First-principles data

formula & theory & remark & result \\
\hline
reaction Ti(cyclo[CCHCHCHCH])(Cp)* → Ti(Cp)* + cyclo[CCHCHCHCH]* on Si-terminated C49-TiSi2(021) (axes a < c < b) & rev-vdW-DF2 & the surface itself rearranges & Ti–C distance in the transition state, breaking bond 2.66 Å; TS imaginary mode frequency with a frozen slab (absolute value) 53 cm^-1; net Bader charge of the adsorbate at the transition state -0.31 e; ΔZPE‡ (forward) -0.07 eV \\
Ti(C2H4)Cl3* → TiCl3* + C2H4* on Al-terminated Al3Ti(110) & rev-vdW-DF2 & - & Ti–C distance in the transition state, breaking bond 3.80 Å; TS imaginary mode frequency with a frozen slab (absolute value) 65 cm^-1; net Bader charge of the adsorbate at the transition state -2.34 e; ΔZPE‡ (forward) -0.02 eV \\
formation of TiF3* and C2H6* from Ti(C2H5)F3* and H* on Al-terminated γ-TiAl(110) & rev-vdW-DF2 & a much lower path may exist & Ti–C distance in the transition state, breaking bond 2.26 Å; dTS(C-H), forming bond 1.58 Å; TS imaginary mode frequency with a frozen slab (absolute value) 739 cm^-1; net Bader charge of the adsorbate at the transition state -1.79 e; ΔZPE‡ (forward) -0.04 eV \\
reaction TiCpN* → TiN* + (Cp)* on N/Ti-terminated TiN(100) & rev-vdW-DF2 & - & Ti–C distance in the transition state, breaking bond 3.13 Å; TS imaginary mode frequency with a frozen slab (absolute value) 89 cm^-1; net Bader charge of the adsorbate at the transition state -0.59 e; ΔZPE‡ (forward) -0.07 eV \\